{"compound": "amorphous SiO2 slab with 2.1 –OSiMe3/nm² and 2.1 OH/nm² on its surface", "system": "C atom (in CO; bonded to O, and to C and Si of the surface) of reacted CO (turned into C2H3O (with CH3 from the slab, on Si)), coverage 0.69 per nm²", "method": "r²SCAN on r²SCAN+rVV10 geometries", "remark": "one small patch, and a learned potential made the glass; the surface is metastable, as it has a lower form; other products may be lower", "Bader effective charge of carbon in the ground state [e]": 0.39}